DFT results

Compound	Symmetry	System	Theory	Remark	Lowest optical phonon at the zone centre (negative if imaginary) [cm⁻¹]
Ga₂CuV	No. 123	-	DFT-PBEsol	-	150.3
CsRbNiH4	I-4m2	-	PET-OMat-S (machine-learned potential)	-	59.65
Sn₂AgPd₂Au	No. 156	-	DFT-HSE06	-	47.10
C₁₀H₄N₂S₂	No. 2	at 2 GPa	r2SCAN+D3(BJ)	-	67.89
MnMoO4	P4/nbm	-	PET-OMat-S (machine-learned potential)	not the ground state	-33.41
ZrTiSi3	Cmmm	-	DFT-PBEsol	-	81.70
Sn₄PbTe₅	No. 12	-	PET-OMat-S (machine-learned potential)	-	-28.28
MnCu4Hg5	P4/mmm	-	PET-OMat-S (machine-learned potential)	-	32.24